Calculated properties

| Compound | Space group | System | Method | Remark | Isotropic ²⁹Si hyperfine coupling a [MHz] | Axial ²⁹Si hyperfine coupling b (A∥ = a + 2b) [MHz] |
|---|---|---|---|---|---|---|
| diamond cubic Si | Fd-3m | S on Si's site next to S on Si's site, charge +1, spin 1/2, about D3d symmetry, nucleus: Si with 4 Si at 2.35 to 2.36 Å, 4.51 Å from the atom with the most spin, mean of 6 alike | DD-PBE0 on HSE06 geometries | probably depends on the cell's size; sensitive to the k-mesh; the isotropic part lacks core polarization | -7.67 | -0.06 |
| 4H-silicon carbide | No. 186 | point defect Nb_Si, 4H polytype, charge 0, spin 1/2, on the quasi-cubic site of Si, about C1 symmetry, nucleus: Si with 4 C at 1.86 to 1.91 Å, 3.03 Å from the atom with the most spin | HSE06 | not fully relaxed; the isotropic part lacks core polarization | -58.3 | -1.75 |